Compound; Case; Theory; Remark; Result
thermal ALD of TiAl on Al-terminated γ-TiAl(110) from Ti(N(CH3)2)4, then Al(C2H5)3; doses: 10 Pa for 2 s then 100 Pa for 10 s, with 5 s purges; a mean-field microkinetic model on rev-vdW-DF2 (worse than guessing on published processes); "this model missed its lab check; the model has no sink for the precursor's carbon, so any that stays limits growth; saturation is unsure, as dense layers rebuild the surface; the cycles deposit an excess of the co-reactant's metal, with solid AlN favoured; the co-reactant alone keeps depositing its own metal"; "net number of Al atoms deposited per unit area per cycle at 300 °C 2.9 atoms/nm²; net number of Ti atoms deposited per unit area per cycle at 300 °C 0.00 atoms/nm²; net number of Al atoms deposited per unit area per cycle at 400 °C 29 atoms/nm²; net number of Ti atoms deposited per unit area per cycle at 400 °C 0.00 atoms/nm²"
Al3Sc thermal ALD on Al/Sc-terminated Al3Sc(111) with Sc(Me-amd)3/purge/Al(C2H5)3/purge cycles; doses: 10 Pa for 2 s then 100 Pa for 10 s, with 5 s purges, Me-amd: N,N'-dimethylacetamidinate; a mean-field microkinetic model on rev-vdW-DF2 (worse than guessing on published processes); "this model missed its lab check; the precursor already loosens a ligand as it lands; the model has no sink for the precursor's carbon, so any that stays limits growth; no growth of Al3Sc, with solid C favoured; that may be false, as this functional puts deposition too far uphill; not yet steady"; "net number of Al atoms deposited per unit area per cycle at 300 °C 0.084 atoms/nm²; net number of Sc atoms deposited per unit area per cycle at 300 °C 0.00 atoms/nm²"
thermal ALD, film: RuAl, starting surface: RuAl(100), Al-terminated, pulse sequence: Ru3(CO)12, Al(C2H5)3; doses: 10 Pa for 2 s then 100 Pa for 10 s, with 5 s purges; a mean-field microkinetic model on optB88-vdW//rev-vdW-DF2 (worse than guessing on published processes); "this model missed its lab check; growth from the precursor alone may be false; the model has no sink for the precursor's carbon, so any that stays limits growth; no growth of RuAl, with solid C favoured; that may be false, as this functional puts deposition too far uphill; the co-reactant alone keeps depositing its own metal"; "net number of Al atoms deposited per unit area per cycle at 200 °C 0.00 atoms/nm²; net number of Ru atoms deposited per unit area per cycle at 200 °C 0.00 atoms/nm²"
RhAl film grown by thermal ALD from sequential RhF6 and AlH(CH3)2 exposures, in that order, on Al/Rh-terminated RhAl(110); doses: 10 Pa for 2 s then 100 Pa for 10 s, with 5 s purges; a mean-field microkinetic model on optB88-vdW//rev-vdW-DF2 (worse than guessing on published processes); "this model missed its lab check; saturation is unsure, as dense layers rebuild the surface; self-limited growth, off the film's composition, with solid C favoured"; "net number of Al atoms deposited per unit area per cycle at 100 °C 0.00 atoms/nm²; net number of Rh atoms deposited per unit area per cycle at 100 °C 5.3 atoms/nm²; net number of Al atoms deposited per unit area per cycle at 200 °C 0.077 atoms/nm²; net number of Rh atoms deposited per unit area per cycle at 200 °C 3.0 atoms/nm²"
thermal ALD of Al3Ti on Al-terminated Al3Ti(110) from Ti(CH3)2Cp2, then Al(CH3CH(CH2)CH3)3; doses: 10 Pa for 2 s then 100 Pa for 10 s, with 5 s purges; a mean-field microkinetic model on r²SCAN+rVV10//rev-vdW-DF2 (worse than guessing on published processes); "this model missed its lab check; the model has no sink for the precursor's carbon, so any that stays limits growth; no growth of Al3Ti, with solid C favoured; that may be false, as this functional puts deposition too far uphill; the co-reactant alone keeps depositing its own metal; not yet steady"; "net number of Al atoms deposited per unit area per cycle at 200 °C 0.41 atoms/nm²; net number of Ti atoms deposited per unit area per cycle at 200 °C 0.00 atoms/nm²"
thermal ALD, film: Al3Ta, starting surface: Al3Ta(110), Al-terminated, pulse sequence: TaF5, Al(C2H5)3; doses: 10 Pa for 2 s then 100 Pa for 10 s, with 5 s purges; a mean-field microkinetic model on r²SCAN+rVV10//rev-vdW-DF2 (worse than guessing on published processes); "this model missed its lab check; the cycles deposit an excess of the co-reactant's metal, off the film's composition; the co-reactant alone keeps depositing its own metal"; "net number of Al atoms deposited per unit area per cycle at 400 °C 5100 atoms/nm²; net number of Ta atoms deposited per unit area per cycle at 400 °C 3.9 atoms/nm²"
thermal ALD of NiAl on Al/Ni-terminated NiAl(110) from Ni(CH2CHCH2)Cp, then Al(C2H5)3; doses: 10 Pa for 2 s then 100 Pa for 10 s, with 5 s purges; a mean-field microkinetic model on rev-vdW-DF2 (worse than guessing on published processes); "this model missed its lab check; the model has no sink for the precursor's carbon, so any that stays limits growth; no growth of NiAl, with solid C favoured; that may be false, as this functional puts deposition too far uphill"; "net number of Al atoms deposited per unit area per cycle at 100 °C 0.00 atoms/nm²; net number of Ni atoms deposited per unit area per cycle at 100 °C 0.00 atoms/nm²"
thermal ALD of CuAl2 on Al-terminated θ-CuAl2(001) from [CuI]3, then Al(C2H5)3; doses: 10 Pa for 2 s then 100 Pa for 10 s, with 5 s purges; a mean-field microkinetic model on rev-vdW-DF2 (worse than guessing on published processes); "this model missed its lab check; growth from the precursor alone may be false; saturation is unsure, as dense layers rebuild the surface; unlimited, CVD-like growth from an endless supply of gas, off the film's composition"; "net number of Al atoms deposited per unit area per cycle at 400 °C 3300 atoms/nm²; net number of Cu atoms deposited per unit area per cycle at 400 °C 6800 atoms/nm²"
ABC-type thermal ALD of IrAl (A = Ir(acac)(CO)2, B = Al(CH3)2Cl, C = H2) on IrAl(110) with Al/Ir termination; doses: 10 Pa for 2 s then 100 Pa for 10 s then 100 Pa for 10 s, with 5 s purges, acac: acetylacetonate; a mean-field microkinetic model on r²SCAN+rVV10//rev-vdW-DF2 (worse than guessing on published processes); "this model missed its lab check; growth from the precursor alone may be false; the model has no sink for the precursor's carbon, so any that stays limits growth; some by-products' volatility is assumed; no growth of IrAl, with solid Al2O3 favoured; that may be false, as this functional puts deposition too far uphill"; "net number of Al atoms deposited per unit area per cycle at 100 °C 0.00 atoms/nm²; net number of Ir atoms deposited per unit area per cycle at 100 °C 0.00 atoms/nm²"
thermal ALD of CoAl on Al/Co-terminated CoAl(110) from CoH(PF3)4, then Al(CH3)3; doses: 10 Pa for 2 s then 100 Pa for 10 s, with 5 s purges; a mean-field microkinetic model on r²SCAN+rVV10//rev-vdW-DF2 (worse than guessing on published processes); "this model missed its lab check; growth from the precursor alone may be false; the slab's lower magnetic state isn't used; no growth of CoAl, with solid C favoured; that may be false, as this functional puts deposition too far uphill"; "net number of Al atoms deposited per unit area per cycle at 100 °C 0.00 atoms/nm²; net number of Co atoms deposited per unit area per cycle at 100 °C 0.00 atoms/nm²"